[ωB97X-D3(BJ)] encounter complex in the gas-phase protolytic reaction of Ta(OH)Br4 with H2O yielding Ta(OH)2Br3 and HBr, multiplicity = 1: interatomic distance R(Ta-Br) for the bond cleaved during the reaction = 2.49 Å, Ta-Br Mayer bond order (bond broken by the reaction) = 1.04, interatomic distance R(H-O) for the bond cleaved during the reaction = 0.97 Å, H-O Mayer bond order (bond broken by the reaction) = 0.94, separation of the tantalum and oxygen atoms between which the reaction forms a bond = 2.29 Å, MBO of the Ta–O bond that forms in the reaction = 0.41
[r2SCAN+rVV10//rev-vdW-DF2] the reaction Co(iPr-amd)2(g) + 12 HCOOH(g) → Co(s) + 4 HCN(g) + 24 CO(g) + 27 H2(g), iPr-amd: N,N'-diisopropylacetamidinate (remark: this method missed its lab check, putting depositions too far uphill): ZPE-uncorrected reaction energy (electronic energies only) = 44.42 eV, ΔG_rxn (200 °C, each gas at 1 bar) = 9.48 eV, ΔG_rxn (300 °C, each gas at 1 bar) = 3.67 eV, ΔG_rxn (400 °C, each gas at 1 bar) = -2.17 eV
[DD-PBE0 on HSE06 geometries] diamond cubic Si (Fd-3m), aluminum–selenium complex (Al_Si–Se_Si), charge 0, spin 1/2, about C3v symmetry, nucleus: Si with 4 Si at 2.35 to 2.36 Å, 5.81 Å from the atom with the most spin, mean of 6 alike (remark: probably depends on the cell's size): ∫(ρ↑ − ρ↓) dV over the atom's Voronoi cell = 0.008 electrons
[PBEsol ΔSCF on r2SCAN+rVV10 geometries] ZnO(0001) (wurtzite, hydroxylated, 5.6 bridging OH/nm²), C atom (bonded to H and 2 C; one of 4 alike) of intact adsorbed HfCp(NMe2)3, surface coverage 0.92 nm⁻² (remark: not checked against measurements; the slab has an unscreened polarization field; partly dissociated, with a bond stretched by over 18%; a bond of the surface opens): C 1s ΔBE relative to C bound to H, 2 C and Hf in gaseous CpHf[N(CH3)2]3 = -3.56 eV
[PBEsol] HfAl (Cmcm), Cl at a vacancy of Al near Al on Hf's site (remark: not checked against measurements): formation energy relative to that of off-center Cl on Hf's site = -0.57 eV
[PBE0-D4//rev-vdW-DF2] solid Fe(C5H7O3)3 (C5H7O3 has SMILES COC(=O)C=C(C)[O-]), molecular crystal, space group P-1, 2 formula units per primitive cell, hypothetical packing copied from the Al analogue (remark: the same calculation in rev-vdW-DF2 missed its lab check on differences between like compounds; melting and decomposition are ignored; this method overstates metal-organics' vapor pressures, on average over tenfold): base-10 logarithm of the vapor pressure in Pa at 25 °C = -2.7, base-10 logarithm of the vapor pressure in Pa at 100 °C = 1.8, base-10 logarithm of the vapor pressure in Pa at 150 °C = 3.8, base-10 logarithm of the vapor pressure in Pa at 200 °C = 5.4, T_subl at p_sat = 1 Torr = 381 K
[r2SCAN+rVV10//rev-vdW-DF2] Ir(C2H4)2(acac) adsorbed on Ir(211) precovered with 2.2 Si per nm², 1.82 nm² cell, acac: acetylacetonate (remark: the same calculation in rev-vdW-DF2 missed its lab check on clean surfaces; an adsorbed state may be short-lived): E_ads (negative if bound) = -4.33 eV
[ωB97X-D3(BJ)] precursor complex in the gas-phase ligand metathesis of Nb(CH3O)5 with AlCl3 giving Nb(CH3O)4Cl and Al(CH3O)Cl2, multiplicity = 1: S − S(separated reactants) at 298 K and 1 bar = -184.9 J/(mol K), total Hirshfeld charge of the reactant 1 fragment = 0.38 e
[r²SCAN] O interstitial defect near the Al2O3–GaN(0001) interface, 0.1 Å into the amorphous Al2O3 from interface 2, the N face, (000-1), of GaN against Al2O3, bonded to 3 Al at charge 0, bonded to 3 Al at charge -2 (remark: one site in one model; includes a wider rearrangement of the stack; the defect moves or rebonds away from this site; not converged with the cell's size; its depth differs with its charge; the same calculation in HSE06 missed its lab check): trap energy ET − EV for the 0/-2 transition, with respect to the GaN valence band = 0.83 eV
[r²SCAN] oxygen diffusion along the CSL heterointerface of Cu(111) and Ru(0001), 13:12 coincidence cell, rotation angle 16.1°, Ru strained by -2.7% and -2.7% (remark: this method missed its lab check; an idealized interface; metastable, as the host can rebuild around the defect): segregation energy from the Cu lattice interior, most stable bulk site as reference (negative = stable segregation) = -0.81 eV
[binary-encounter-Bethe (BEB) theory on Hartree-Fock orbitals with an ωB97M-V threshold] gaseous ScCl2(NMe2), name: dichloro(dimethylamido)scandium (remark: not checked against measurements): total ionization cross section at an incident electron energy of 70 eV = 17.0 Å², total ionization cross section at an incident electron energy of 100 eV = 16.5 Å², total ionization cross section at an incident electron energy of 200 eV = 13.0 Å², total ionization cross section at an incident electron energy of 500 eV = 7.62 Å², total ionization cross section at an incident electron energy of 1000 eV = 4.61 Å²
[r2SCAN with HSE06 band edges + a hydrogenic model with r2SCAN's band mass] zinc blende CdS, gold interstitial, optimal growth conditions for doping, Au at 0 eV on a chemical-potential scale where the pure element is 0 (remark: a lower state may be missing; not checked against measurements): charge-state 0 formation energy (EF at the VB maximum) = 2.06 eV
[r²SCAN] wurtzite AlN (P63mc), boron–silicon complex (B_Al–Si_Al), charge state -1 (remark: such values missed their lab check): N 1s initial-state CLS (binding-energy scale, perfect-crystal reference) of one atom at a distance of 1.5 Å from the defect centre = -1.18 eV, N 1s initial-state CLS (binding-energy scale, perfect-crystal reference) of one atom at a distance of 2.0 Å from the defect centre = -0.54 eV, N 1s initial-state CLS (binding-energy scale, perfect-crystal reference) of one atom at a distance of 2.1 Å from the defect centre = -0.31 eV, N 1s binding-energy shift from the defect-free crystal in the initial-state approximation (average of 2 atoms 2.5 Å from the defect center) = 0.27 eV, N 1s initial-state CLS (binding-energy scale, perfect-crystal reference) of one atom at a distance of 2.9 Å from the defect centre = -0.57 eV, N 1s initial-state CLS (binding-energy scale, perfect-crystal reference) of one atom at a distance of 3.4 Å from the defect centre = -0.62 eV
[r²SCAN] amorphous In-Ga-Zn oxide (In:Ga:Zn = 1:3:6), O atom (bonded to 4 Zn at 2.02 to 2.06 Å), defect-free, quenched sample 8 (remark: such values missed their lab check; a learned potential made the glass): ¹⁷O quadrupolar coupling constant C_Q = -1.48 MHz, electric-field-gradient (EFG) asymmetry η = 0.72
[r2SCAN+rVV10] β-Si3N4(0001) (NH2: 6.0/nm², NH: 6.0/nm²), reaction N-WF3(NH2)2* + NH3 → N-WF2(NH2)3* + HF (co-reactant's ligand exchange; following N-H* + WF6 → N-WF5* + HF and then N-WF5* + NH3 → N-WF4(NH2)* + HF and then N-WF4(NH2)* + NH3 → N-WF3(NH2)2* + HF; the grafted W is bonded to one N of the surface; one surface proton has also moved), slab area 1.50 nm² per cell (remark: not checked against measurements): reaction energy after byproduct desorption, relative to the separated reactants = 1.31 eV, ΔE_rxn (separated reactants → separated products, best site found) = 1.09 eV, E(adsorbed products before desorption) − E(separated reactants) = -0.10 eV, desorption energy of the gas-phase product = 1.40 eV
[harmonic transition-state theory on RPBE//rev-vdW-DF2] the reaction HCO* → CO* + H* on Rh(100): log10(k1/s⁻¹), forward step, T = 200 °C = 9.4, log10(k1/s⁻¹), forward step, T = 300 °C = 10.1, log10(k1/s⁻¹), forward step, T = 400 °C = 10.7, base-10 logarithm of the per-site reverse rate constant in s⁻¹ at 300 °C and unit coverages = 0.3
[r2SCAN with a full core hole] amorphous InGaZnO_x (In/Ga/Zn molar ratio 2/1/3), O atom (neighbours Ga at 1.78 Å (which has 4 O), Zn at 1.88 Å (4 O), Zn at 1.97 Å (4 O)), sample 7, generated by quenching, no defect introduced, smeared by 1 eV, energy axis anchored to the peak position measured for ZnO (remark: not checked against measurements; a learned potential made the glass): O K-edge absorption cross section at the 1st of 2 peaks = 1.12 Mb, O K-edge XAS peak cross-section (peak 2 of 2) = 0.88 Mb
[r2SCAN+rVV10] bare Ru(0001), band of the antisymmetric C-H stretch of CH3 bonded to O (2 modes per cell) at the reacting site before the step OMe* → H2C=O* + H* (earlier: OMe is adsorbed alone), 1.0 nm² cell (remark: not checked against measurements): surface-normal component of the infrared intensity per cell = 0.0 km/mol
[RPBE on rescaled r2SCAN geometries] NbAs (I41md), isolated 1.13 nm thick (112) slab, asymmetric slab of 10 atomic layers, ordered F adlayer (3.2 atoms/nm²) on the Nb-terminated top surface (remark: not checked against measurements): surface binding energy per adsorbed F atom with respect to ½ F2 (negative if favourable, not ZPE-corrected) = -4.37 eV
[TASK on r2SCAN geometries] P-4m2 Si3Ge containing P_Si substitutional defects at 1.9×10²⁰ cm⁻³ (0.521% of all Si sites), ordered alloy, neutral dopants repeated periodically, site with 4 Si neighbors, r2SCAN lattice constants of the undoped host, site symmetry -42m, SOC neglected (remark: the same calculation in HSE06 missed its lab check; another form is close in energy, and other methods may prefer it): computed change in Eg on adding as many electrons to the undoped host in jellium = -0.008 eV
[harmonic transition-state theory on RPBE//rev-vdW-DF2] reaction ScCp3* → Sc(cyclo[CCHCHCHCH])Cp2* + H* on Al/Sc-terminated Al3Sc(111) precovered with 2.5 (Cp) per nm², cell cross-section 2.03 nm^2 (remark: the surface itself rearranges; any barrier to entering the layer is left out; only an estimate, as no saddle converged; may be too fast, as any rise to the separated fragments isn't counted): log₁₀ of the reaction probability per gas-surface collision at 300 °C, without blocking by the layer = -20.2
[r²SCAN] Ga2O3 in the amorphous state, O atom (bonded to 3 Ga; 2.75 Å from the defect) at an O vacancy (charge +2; the missing O was bonded to 2 Ga; nearest metals Ga at 2.5 Å, Ga at 2.9 Å, Ga at 3.2 Å, Ga at 3.4 Å and Ga at 3.6 Å) (remark: such values missed their lab check; a learned potential made the glass; includes a lasting rearrangement of the glass): ¹⁷O quadrupolar coupling constant C_Q = 6.75 MHz, electric-field-gradient (EFG) asymmetry η = 0.17
[PBEsol on HSE06 geometries] hexagonal La2O3 (P-3m1), yttrium–hydrogen complex (Y_La–H_i), charge 0, spin 1/2, about Cs symmetry, nucleus: O with 4 La at 2.36 to 2.43 Å and 1 H at 2.46 Å, 2.46 Å from the atom with the most spin, mean of 2 alike (remark: this charge is never the stable one): isotropic ¹⁷O HFCC = -8.31 MHz, uniaxial hyperfine constant b of the oxygen-17 nucleus (A∥ = a + 2b) = -11.0 MHz, ¹⁷O CQ = -0.54 MHz, ∫(ρ↑ − ρ↓) dV over the atom's Voronoi cell = 0.068 electrons
[G0W0@ωB97X-D3(BJ)//ωB97X-D3(BJ)] gaseous ZnEt(OSiH3), name: ethyl(siloxo)zinc (remark: not checked against measurements): IE of occupied level 14, numbered from the top with degenerate levels merged = 20.4 eV, IE of occupied level 15, numbered from the top with degenerate levels merged = 24.1 eV, IE of occupied level 16, numbered from the top with degenerate levels merged = 29.2 eV
[RPBE on r2SCAN geometries] TaN (P-6m2), Ir on Ta's site (remark: not checked against measurements; may not be converged with the cell's size): dissolution energy of Ir with elemental bulk Ir and Ta as reference states = 4.64 eV
[r2SCAN+rVV10] GeSe2 in the amorphous state, reaction Ge-Se + H2 → Ge-H + H-Se of one molecule with one Ge-Se bond, IS, molecule beside a single 2.56 Å bond chosen for low ETS, 2 Se around the attacked Ge and 2 Ge around the leaving Se, whose other bond lies at 111° to this one (remark: a learned potential made the glass): distance between the attacked Ge and the leaving Se = 2.56 Å, d(Ge–H) between the attacked atom and the attacking atom from the molecule = 3.21 Å, distance between the attacking H of the molecule and the transferred H = 0.75 Å, distance between the leaving Se and the transferred H = 2.79 Å
[HSE06 ΔSCF on r2SCAN+rVV10 geometries] bare amorphous Al2O3, surface Al atom (bonded to 4 O, and to Cl of the adsorbate; 1.0 Å below the adsorbate-free surface's top heavy atom) beside intact adsorbed BCl3, coverage 0.90 per nm² (remark: its lab check passed, but had no case like this; one small patch, and a learned potential made the glass; its calibration, in a metal, may not carry over; at best metastable, as a reacted form is lower; a bond of the surface opens): Al 2p3/2 core-level binding energy (CLBE, from the surface's pre-adsorption vacuum level, aligned to one measured peak) = 80.91 eV
[r²SCAN] Al substituting for Si at the coincidence interface of tetragonal WSi2(110) with Ta-terminated WC-type TaN(0001), substitution at the most compressed Si site, coverage one solute per 0.71 nm², 4 and 9 surface cells matched, relative rotation 0.2°, TaN strained 3.1% and 2.3% (remark: not checked against measurements; an idealized interface, with no sites tried inside the TaN): ΔE_seg from a substitutional site in bulk WSi2 (negative = attractive) = 0.12 eV
[transition-state theory with Eckart tunneling on r2SCAN-D4//ωB97X-D3(BJ)] gas-phase exchange reaction between SiH[N(CH3)2]3 and AlCl3 to form SiCl[N(CH3)2]3 + AlHCl2 (remark: not checked against measurements; the pair may be trapped as a complex): common logarithm of the high-pressure limiting rate coefficient in cm³ molecule⁻¹ s⁻¹ at 100 °C = -18.2, common logarithm of the high-pressure limiting rate coefficient in cm³ molecule⁻¹ s⁻¹ at 200 °C = -17.7, common logarithm of the high-pressure limiting rate coefficient in cm³ molecule⁻¹ s⁻¹ at 300 °C = -17.4, common logarithm of the high-pressure limiting rate coefficient in cm³ molecule⁻¹ s⁻¹ at 400 °C = -17.1
[ωB97M-V//ωB97X-D3(BJ)] gas-phase oxidative addition MoHCp(CO)2 + H2O → MoH2Cp(OH)(CO)2 (remark: this method missed its lab check on transition metals' reaction enthalpies): ΔHr(T = 298 K) = -38.3 kJ/mol, Gibbs free energy of reaction at 100 °C and 1 bar = 18.4 kJ/mol, Gibbs free energy of reaction at 200 °C and 1 bar = 33.4 kJ/mol, Gibbs free energy of reaction at 300 °C and 1 bar = 48.2 kJ/mol, Gibbs free energy of reaction at 400 °C and 1 bar = 62.7 kJ/mol
[r2SCAN-D4//ωB97X-D3(BJ)] the gas-phase oxidative addition Rh(EtCp) + HI → RhH(EtCp)I (remark: the same calculation in ωB97M-V missed its lab check on transition metals' reaction enthalpies): ΔHr(T = 298 K) = -281.3 kJ/mol
[LDA] cubic zinc-blende AlN with 4.17% of the cations substituted by Li and 8.33% by Si, σ = 0, single SQS configuration, Al42Si4Li2N48 (remark: not checked against measurements): a-axis lattice parameter = 4.331 Å